Calculated properties

formula, system, method, remark, "change in transition-state energy from the clean surface, with both energies relative to the gas [eV]"
reaction AlH(CH3)2* → AlH(CH3)* + CH3* on the Al/Ni termination of NiAl(110) precovered by iPr-amd at 1.2 per nm², "1.64 nm² cell, iPr-amd: N,N'-diisopropylacetamidinate", rev-vdW-DF2, this method missed its lab check on clean surfaces' barriers; the clean surface's cell may differ in width, 0.12